Simulation summary

Task: estimate the DFT-PBEsol result for MgPb4TeS3Se (Cm).
Answer: longitudinal sound velocity vl (polycrystalline) 3.466 km s⁻¹, polycrystalline shear wave velocity 1.938 km s⁻¹ and Debye temperature ΘD from the average sound velocity 216.3 K

Task: estimate the PET-OMat-S (machine-learned potential) result for MgNiCuSn (F-43m, No. 216).
Answer: longitudinal sound velocity vl (polycrystalline) 4.443 km s⁻¹, polycrystalline shear wave velocity 2.148 km s⁻¹ and Debye temperature ΘD from the average sound velocity 289.4 K

Task: estimate the DFT-PBEsol result for HfTaGe (Ima2, No. 46).
Answer: longitudinal sound velocity vl (polycrystalline) 4.868 km s⁻¹, polycrystalline shear wave velocity 2.845 km s⁻¹ and Debye temperature ΘD from the average sound velocity 361.8 K

Q: What does DFT-PBEsol give for LaZnGa (Imm2, No. 44)?
A: The longitudinal sound velocity vl (polycrystalline) is 4.110 km s⁻¹, the polycrystalline shear wave velocity is 2.460 km s⁻¹ and the Debye temperature ΘD from the average sound velocity is 291.0 K.

Task: estimate the MACE-MPA-0 (machine-learned potential) result for RuRhGaGe (F-43m).
Answer: longitudinal sound velocity vl (polycrystalline) 5.370 km s⁻¹, polycrystalline shear wave velocity 2.457 km s⁻¹ and Debye temperature ΘD from the average sound velocity 342.7 K

Task: estimate the PET-OMat-S (machine-learned potential) result for NiAlSn (F-43m, No. 216).
Answer: longitudinal sound velocity vl (polycrystalline) 4.862 km s⁻¹, polycrystalline shear wave velocity 2.422 km s⁻¹ and Debye temperature ΘD from the average sound velocity 311.6 K

Task: estimate the DFT-PBEsol result for SrEuIr4Ge4 (Cmmm).
Answer: longitudinal sound velocity vl (polycrystalline) 4.374 km s⁻¹, polycrystalline shear wave velocity 2.553 km s⁻¹ and Debye temperature ΘD from the average sound velocity 320.3 K

Q: What does DFT-PBEsol give for Fe6Co4MnNi (C2/m, No. 12)?
A: The longitudinal sound velocity vl (polycrystalline) is 6.172 km s⁻¹, the polycrystalline shear wave velocity is 3.251 km s⁻¹ and the Debye temperature ΘD from the average sound velocity is 486.2 K.

Task: estimate the DFT-PBEsol result for BeMgCd2Te4 (P-42m, No. 111).
Answer: longitudinal sound velocity vl (polycrystalline) 3.565 km s⁻¹, polycrystalline shear wave velocity 1.805 km s⁻¹ and Debye temperature ΘD from the average sound velocity 192.8 K

Q: What does DFT-PBEsol give for Ta2NbMo2Rh (I4/mmm, No. 139)?
A: The longitudinal sound velocity vl (polycrystalline) is 5.186 km s⁻¹, the polycrystalline shear wave velocity is 2.446 km s⁻¹ and the Debye temperature ΘD from the average sound velocity is 324.4 K.

Q: What does DFT-PBEsol give for K4H4TeS3 (P1, No. 1)?
A: The longitudinal sound velocity vl (polycrystalline) is 3.373 km s⁻¹, the polycrystalline shear wave velocity is 1.815 km s⁻¹ and the Debye temperature ΘD from the average sound velocity is 214.1 K.

Task: estimate the DFT-PBEsol result for Be4Se3O (P-43m).
Answer: longitudinal sound velocity vl (polycrystalline) 6.560 km s⁻¹, polycrystalline shear wave velocity 3.912 km s⁻¹ and Debye temperature ΘD from the average sound velocity 536.5 K

Task: estimate the PET-OMAD-S (machine-learned potential) result for Hf2C (Fd-3m, No. 227).
Answer: longitudinal sound velocity vl (polycrystalline) 4.173 km s⁻¹, polycrystalline shear wave velocity 2.250 km s⁻¹ and Debye temperature ΘD from the average sound velocity 295.6 K

Task: estimate the PET-OMat-S (machine-learned potential) result for ScNbFe4 (F-43m, No. 216).
Answer: longitudinal sound velocity vl (polycrystalline) 5.503 km s⁻¹, polycrystalline shear wave velocity 2.903 km s⁻¹ and Debye temperature ΘD from the average sound velocity 403.6 K

Task: estimate the DFT-PBEsol result for MgZnCdHgSe4 (I-4, No. 82).
Answer: longitudinal sound velocity vl (polycrystalline) 3.663 km s⁻¹, polycrystalline shear wave velocity 1.741 km s⁻¹ and Debye temperature ΘD from the average sound velocity 196.2 K

Task: estimate the SevenNet-0 (machine-learned potential) result for NiGe2 (Fm-3m).
Answer: longitudinal sound velocity vl (polycrystalline) 4.160 km s⁻¹, polycrystalline shear wave velocity 1.556 km s⁻¹ and Debye temperature ΘD from the average sound velocity 209.4 K

Task: estimate the DFT-PBEsol result for BaZnAuGa2 (Imm2, No. 44).
Answer: longitudinal sound velocity vl (polycrystalline) 3.536 km s⁻¹, polycrystalline shear wave velocity 1.873 km s⁻¹ and Debye temperature ΘD from the average sound velocity 223.3 K

Q: What does PET-OMat-S (machine-learned potential) give for ZrAuGa (F-43m, No. 216)?
A: The longitudinal sound velocity vl (polycrystalline) is 4.406 km s⁻¹, the polycrystalline shear wave velocity is 2.248 km s⁻¹ and the Debye temperature ΘD from the average sound velocity is 272.4 K.

Q: What does PET-MAD-S 1.6 (machine-learned potential) give for Cs3NaSe (Pm-3m, No. 221)?
A: The longitudinal sound velocity vl (polycrystalline) is 2.069 km s⁻¹, the polycrystalline shear wave velocity is 1.043 km s⁻¹ and the Debye temperature ΘD from the average sound velocity is 84.19 K.

Q: What does DFT-PBEsol give for Y4Co4SiGe3 (I4mm, No. 107)?
A: The longitudinal sound velocity vl (polycrystalline) is 5.215 km s⁻¹, the polycrystalline shear wave velocity is 2.963 km s⁻¹ and the Debye temperature ΘD from the average sound velocity is 379.1 K.

Task: estimate the DFT-PBEsol result for PdPt7In4 (P-1, No. 2).
Answer: longitudinal sound velocity vl (polycrystalline) 4.102 km s⁻¹, polycrystalline shear wave velocity 1.904 km s⁻¹ and Debye temperature ΘD from the average sound velocity 251.4 K

Task: estimate the DFT-PBEsol result for Mg2CdHgTe4 (Pm).
Answer: longitudinal sound velocity vl (polycrystalline) 2.458 km s⁻¹, polycrystalline shear wave velocity 1.305 km s⁻¹ and Debye temperature ΘD from the average sound velocity 134.8 K

Task: estimate the DFT-PBEsol result for CsRb3As4H4 (P1, No. 1) (remark: doubtful: it relaxed to a cell whose proportions differ from the given one's by over 8%).
Answer: longitudinal sound velocity vl (polycrystalline) 2.423 km s⁻¹, polycrystalline shear wave velocity 1.371 km s⁻¹ and Debye temperature ΘD from the average sound velocity 154.2 K

Task: estimate the PET-OMat-S (machine-learned potential) result for CoGaGe (F-43m, No. 216).
Answer: longitudinal sound velocity vl (polycrystalline) 4.694 km s⁻¹, polycrystalline shear wave velocity 2.249 km s⁻¹ and Debye temperature ΘD from the average sound velocity 304.7 K